Task: estimate the PET-OMat-S (machine-learned potential) result for Co1 Mn1 (Pm-3m, #221).
Answer: shear modulus (Hill average) 96.32 GPa, Young's modulus (Hill average) 242.2 GPa, elastic constant C11 264.1 GPa, elastic constant C12 117.3 GPa, elastic constant C44 115.5 GPa and Poisson's ratio (Hill average) 0.257

Task: estimate the PBEsol result for Al1 As1 Ga1 Sb1 (Pmm2, #25).
Answer: shear modulus (Hill average) 33.91 GPa and Young's modulus (Hill average) 85.63 GPa

Q: What does SevenNet-0 (machine-learned potential) give for Ni2 Pd1 Pt1 (P2/m, #10)?
A: The shear modulus (Hill average) is 62.43 GPa, the Young's modulus (Hill average) is 169.6 GPa, the Poisson's ratio (Hill average) is 0.358, the longitudinal speed of sound in a polycrystal is 4.685 km/s, the transverse speed of sound in a polycrystal is 2.201 km/s and the elastic Debye temperature is 309.8 K.

Q: What does SevenNet-0 (machine-learned potential) give for O6 Pb2 Ti1 Zr1 (P4/mmm, #123)?
A: The shear modulus (Hill average) is 74.56 GPa, the Young's modulus (Hill average) is 194.2 GPa, the elastic constant C11 is 261.6 GPa, the elastic constant C12 is 127.3 GPa, the elastic constant C13 is 104.3 GPa and the elastic constant C33 is 281.3 GPa.
As measured, PbZr0.5Ti0.5O3 (alloy) has a shear modulus of 30 GPa (ceramic, sample possibly porous).

Task: estimate the SevenNet-0 (machine-learned potential) result for Hf2 N2 Zr1 (R3m, #160).
Answer: shear modulus (Hill average) 53.55 GPa, Young's modulus (Hill average) 145.9 GPa, elastic constant C11 287.5 GPa, elastic constant C12 151.7 GPa, elastic constant C13 125.3 GPa and elastic constant C33 228.6 GPa

Q: What does PET-OMat-S (machine-learned potential) give for Al5 Nb1 (P6_322, #182)?
A: The shear modulus (Hill average) is 78.30 GPa, the Young's modulus (Hill average) is 188.1 GPa, the elastic constant C11 is 190.4 GPa, the elastic constant C12 is 51.76 GPa, the elastic constant C13 is 62.98 GPa and the elastic constant C33 is 209.5 GPa.

Q: What does MACE-MPA-0 (machine-learned potential) give for Ge3 Ni2 Pt2 Si1 (Pm, #6)?
A: The shear modulus (Hill average) is 51.19 GPa, the Young's modulus (Hill average) is 136.2 GPa, the Poisson's ratio (Hill average) is 0.331, the longitudinal speed of sound in a polycrystal is 4.400 km/s, the transverse speed of sound in a polycrystal is 2.213 km/s and the elastic Debye temperature is 299.8 K.

Task: estimate the EAM (force field) result for Co1 Ni1 Pt1 (I4mm, #107).
Answer: shear modulus (Hill average) 56.44 GPa, Young's modulus (Hill average) 154.2 GPa, elastic constant C11 291.0 GPa, elastic constant C12 138.9 GPa, elastic constant C13 175.2 GPa and elastic constant C33 197.9 GPa